Computed values

Calculations on an In atom (neighbours O at 2.13, 2.15, 2.16, 2.18, 2.19 and 2.50 Å; nearest metal Zn at 2.98 Å; 4.76 Å from the defect) at an O vacancy (charge +1; the missing O was bonded to 1 In and 2 Zn; nearest metals Zn at 1.7 Å, In at 1.9 Å, Zn at 2.3 Å, In at 3.3 Å and Zn at 3.3 Å) in InGaZnO4 quenched into the amorphous state at 270 K ps⁻¹ with LAK on r2SCAN geometries (remark: not checked against measurements; a learned potential made the glass; it may ionize in a larger cell; the isotropic part lacks core polarization; this form is never the stable one in HSE06) yield a ¹¹⁵In Fermi contact hyperfine coupling of 116 MHz, a weakest principal hyperfine coupling to the indium-115 nucleus of 114 MHz, a ¹¹⁵In hyperfine coupling tensor principal component (intermediate in magnitude) of 114 MHz and a largest-magnitude principal value of the ¹¹⁵In hyperfine tensor of 121 MHz.